According to CHGNet 0.3.0 (machine-learned potential), Sc3CoPt2 (P4/mmm) (-1.5% biaxial strain in the (001) plane) (remark: doubtful: it relaxed to a cell whose proportions differ from the given one's by over 8%) has an energy relative to the unstrained cell of 0.072 meV/atom and a mean in-plane stress, positive in tension of -0.172 GPa. According to BEEF-vdW, Zr2Pt2Te3Se5 (Pm) (+0.8% uniaxial strain along [010]) has an energy relative to the unstrained cell of 0.474 meV/atom and a uniaxial stress, positive in tension of 0.678 GPa. At the DFT (PBEsol) level, ordered Ta0.5Nb0.5As (Imm2) (-1.2% biaxial strain in the (001) plane) shows an energy relative to the unstrained cell of 5.235 meV/atom and a mean in-plane stress, positive in tension of -3.949 GPa. According to DFT (PBEsol), Pb3MgS4 (P4/mmm) (+2% biaxial strain in the (001) plane) has an energy relative to the unstrained cell of 8.686 meV/atom and a mean in-plane stress, positive in tension of 2.772 GPa. At the DFT (r2SCAN) level, RbTaP2O8 (C2/m) (+1.5% uniaxial strain along [001], other dimensions held) shows an energy relative to the unstrained cell of 0.067 meV/atom and a uniaxial stress, positive in tension of 0.518 GPa. According to PET-OMat-S (machine-learned potential), FeIr3 (Pm-3m) (+0.75% uniaxial strain along [110]) has an energy relative to the unstrained cell of 0.948 meV/atom and a uniaxial stress, positive in tension of 2.863 GPa. According to EAM (force field), CoAg6Al (P4/mmm) (+2.25% biaxial strain in the (001) plane) has an energy relative to the unstrained cell of 4.697 meV/atom and a mean in-plane stress, positive in tension of 1.897 GPa. At the CHGNet 0.3.0 (machine-learned potential) level, A15 Ta3Au (Pm-3n) (-2.4% uniaxial strain along [110]) shows an energy relative to the unstrained cell of 3.295 meV/atom and a uniaxial stress, positive in tension of -2.457 GPa. At the DFT (PBEsol) level, Ca4ZnO5 (I4) (+1.5% biaxial strain in the (001) plane, other dimensions held) shows an energy relative to the unstrained cell of 4.730 meV/atom and a mean in-plane stress, positive in tension of 4.139 GPa. According to rVV10, Fe2CrCSn (P4/mmm) (+2% biaxial strain in the (001) plane) has an energy relative to the unstrained cell of 10.85 meV/atom and a mean in-plane stress, positive in tension of 7.102 GPa. At the SevenNet-l3i5 (machine-learned potential) level, NbRu3O8 (C2/m) (+1% biaxial strain in the (001) plane) shows an energy relative to the unstrained cell of 1.294 meV/atom and a mean in-plane stress, positive in tension of 1.901 GPa. At the PET-OMat-S (machine-learned potential) level, HfSc2PdCu2Zn3 (Amm2) (+0.75% biaxial strain in the (001) plane) shows an energy relative to the unstrained cell of 0.836 meV/atom and a mean in-plane stress, positive in tension of 1.059 GPa. At the PET-MAD-S 1.6 (machine-learned potential) level, In3S4 (Fd-3m) (+1% uniaxial strain along [001]) shows an energy relative to the unstrained cell of 0.248 meV/atom and a uniaxial stress, positive in tension of 0.334 GPa. According to PET-OMAD-S (machine-learned potential), La4FeCuCo2Ge8 (Cm) (-4.5% biaxial strain in the (001) plane, other dimensions held) has an energy relative to the unstrained cell of 51.75 meV/atom and a mean in-plane stress, positive in tension of -10.83 GPa. According to PET-OMat-S (machine-learned potential), SnZrO3 (Amm2) (-0.5% biaxial strain in the (010) plane) has an energy relative to the unstrained cell of 0.356 meV/atom and a mean in-plane stress, positive in tension of -0.781 GPa. According to PET-MAD-S 1.6 (machine-learned potential), calcium titanate-type MgAl2O4 (+3.6% biaxial strain in the (001) plane) has an energy relative to the unstrained cell of 28.53 meV/atom and a mean in-plane stress, positive in tension of 13.91 GPa. According to EAM (force field), ordered Zr0.5Ti0.5Co (Fm-3m) (-2.4% biaxial strain in the (111) plane, other dimensions held) has an energy relative to the unstrained cell of 18.50 meV/atom and a mean in-plane stress, positive in tension of -8.675 GPa. According to DFT (r2SCAN), delafossite CuGaO2 (+1.5% uniaxial strain along [11-20], other dimensions held) has an energy relative to the unstrained cell of 1.792 meV/atom and a uniaxial stress, positive in tension of 3.752 GPa. At the MEAM (force field) level, Co4Pd (I4/mmm) (+1.5% biaxial strain in the (100) plane) shows an energy relative to the unstrained cell of 6.250 meV/atom and a mean in-plane stress, positive in tension of 5.541 GPa. At the MACE-MPA-0+D3(BJ) (machine-learned potential) level, ScAl6GaN8 (P3m1) (+3.6% uniaxial strain along [0001]) shows an energy relative to the unstrained cell of 11.72 meV/atom and a uniaxial stress, positive in tension of 9.894 GPa. At the DFT (r2SCAN) level, TaW3Cu2 (Cmmm) (+3% uniaxial strain along [010], other dimensions held) (remark: doubtful) shows an energy relative to the unstrained cell of 14.77 meV/atom. According to GFN1-xTB (tight binding), InN (F-43m) (+4.5% shear strain between [110] and [001]) has an energy relative to the unstrained cell of 3.784 meV/atom and a shear stress of 1.609 GPa. At the vdW-DF-C09 level, rocksalt RbF (+1% uniaxial strain along [001]) shows an energy relative to the unstrained cell of 0.417 meV/atom and a uniaxial stress, positive in tension of 0.618 GPa. According to DFT (PBEsol), Pb4SSe2Te (F222) (-1.5% biaxial strain in the (110) plane) (remark: doubtful: it relaxed to a cell whose proportions differ from the given one's by over 8%) has an energy relative to the unstrained cell of 4.031 meV/atom and a mean in-plane stress, positive in tension of -1.526 GPa. According to DFT (PBEsol), Cu3Sn (P63/mmc) (-1.2% biaxial strain in the (11-20) plane) has an energy relative to the unstrained cell of 1.895 meV/atom and a mean in-plane stress, positive in tension of -1.903 GPa. According to MACE-MPA-0 (machine-learned potential), TiCo6Ge6 (P6/mmm) (-1% uniaxial strain along [11-20]) has an energy relative to the unstrained cell of 0.979 meV/atom and a uniaxial stress, positive in tension of -2.389 GPa. At the SevenNet-l3i5 (machine-learned potential) level, Ru2CuAl6 (C2/m) (-1.2% uniaxial strain along [100]) (remark: doubtful: it relaxed to a cell whose proportions differ from the given one's by over 8%) shows an energy relative to the unstrained cell of 0.809 meV/atom and a uniaxial stress, positive in tension of -1.510 GPa. According to PET-MAD-S 1.6 (machine-learned potential), cubic perovskite BaTiO3 (-2.4% biaxial strain in the (001) plane) has an energy relative to the unstrained cell of 16.51 meV/atom and a mean in-plane stress, positive in tension of -9.022 GPa. According to CHGNet 0.3.0 (machine-learned potential), Ti3Ru2Ir (I4/mmm) (+2.4% biaxial strain in the (001) plane) has an energy relative to the unstrained cell of 5.608 meV/atom and a mean in-plane stress, positive in tension of 2.626 GPa. At the DFT (PBEsol) level, Ga7AlN4P4 (P3m1) (+2.25% shear strain between [0001] and [11-20]) shows an energy relative to the unstrained cell of 1.220 meV/atom and a shear stress of 1.122 GPa. According to DFT (r2SCAN), Sr2Au2PAs (P-6m2) (+2.4% uniaxial strain along [11-20]) has an energy relative to the unstrained cell of 5.264 meV/atom and a uniaxial stress, positive in tension of 2.945 GPa. At the SevenNet-l3i5+D3(BJ) (machine-learned potential) level, AlSiO3 (P-31m) (-1% uniaxial strain along [1-100]) shows an energy relative to the unstrained cell of 1.015 meV/atom and a uniaxial stress, positive in tension of -2.982 GPa.